With r²SCAN, we obtain for α-Na2O4U (300 K) a frequency below which heat is carried in 100 nm grains (50%) of 98 cm-1 and a frequency below which heat is carried in 100 nm grains (90%) of 434 cm-1.

With r²SCAN, we obtain for CsS8Sc5 (space group C2/m) (300 K) a frequency below which heat is carried in 100 nm grains (50%) of 97 cm-1 and a frequency below which heat is carried in 100 nm grains (90%) of 226 cm-1.

Calculations on Cr8FeS16Zn3 (space group R3m) (600 K) with r²SCAN yield a frequency below which heat is carried in 100 nm grains (50%) of 71 cm-1 and a frequency below which heat is carried in 100 nm grains (90%) of 166 cm-1.

Calculations on La6O12Te (space group R-3) (300 K) with r²SCAN yield a frequency below which heat is carried in 100 nm grains (50%) of 63 cm-1 and a frequency below which heat is carried in 100 nm grains (90%) of 156 cm-1.

With r2SCAN+rVV10, we obtain for CsS2Yb (space group R-3m) (300 K) a frequency below which heat is carried in 100 nm grains (50%) of 64 cm-1 and a frequency below which heat is carried in 100 nm grains (90%) of 106 cm-1.

Calculations on As3Ba3OTa (space group Pnma) (600 K) with r2SCAN+rVV10 yield a frequency below which heat is carried in 100 nm grains (50%) of 38 cm-1 and a frequency below which heat is carried in 100 nm grains (90%) of 80 cm-1.

Calculations on orthorhombic CrLuO3 (300 K) with r2SCAN+U yield a frequency below which heat is carried in 100 nm grains (50%) of 77 cm-1 and a frequency below which heat is carried in 100 nm grains (90%) of 311 cm-1.

With r2SCAN+U, we obtain for CoF6Hf (space group R-3) (300 K) a frequency below which heat is carried in 100 nm grains (50%) of 61 cm-1 and a frequency below which heat is carried in 100 nm grains (90%) of 195 cm-1.

With r²SCAN, we obtain for Cu3O6Pt (space group R3) (300 K) a frequency below which heat is carried in 100 nm grains (50%) of 88 cm-1 and a frequency below which heat is carried in 100 nm grains (90%) of 208 cm-1.

With r2SCAN+rVV10, we obtain for Cs2Au2TiTe4 (space group C222) (at 300 K) a frequency below which heat is carried in 100 nm grains (50%) of 20 cm-1 and a frequency below which heat is carried in 100 nm grains (90%) of 43 cm-1.

Calculations on NdAlO3 (space group R-3c) (at 300 K) with r²SCAN yield a frequency below which heat is carried in 100 nm grains (50%) of 233 cm-1 and a frequency below which heat is carried in 100 nm grains (90%) of 507 cm-1.

With r²SCAN, we obtain for Cu2S2Se2SiZn (space group C2) (300 K) a frequency below which heat is carried in 100 nm grains (50%) of 46 cm-1 and a frequency below which heat is carried in 100 nm grains (90%) of 88 cm-1.

Calculations on ILaO (space group P4/nmm) (300 K) with r2SCAN+rVV10 yield a frequency below which heat is carried in 100 nm grains (50%) of 66 cm-1 and a frequency below which heat is carried in 100 nm grains (90%) of 331 cm-1.

With r²SCAN, we obtain for GeRu2Zr (space group Fm-3m) (600 K) a frequency below which heat is carried in 100 nm grains (50%) of 134 cm-1 and a frequency below which heat is carried in 100 nm grains (90%) of 205 cm-1.

With r2SCAN+U, we obtain for CoNiO6Y2 (space group P21/c) (300 K) a frequency below which heat is carried in 100 nm grains (50%) of 93 cm-1 and a frequency below which heat is carried in 100 nm grains (90%) of 265 cm-1.

Calculations on La2FeAlO6 (space group R-3) (at 300 K) with r2SCAN+U yield a frequency below which heat is carried in 100 nm grains (50%) of 118 cm-1 and a frequency below which heat is carried in 100 nm grains (90%) of 440 cm-1.